compound, symmetry, functional, remark, highest-frequency Γ mode without LO–TO splitting [cm-1]
tetragonal intermetallic Co2Ag2Ni, I4mm, PET-OMat-S (machine-learned potential), without LO-TO splitting, 243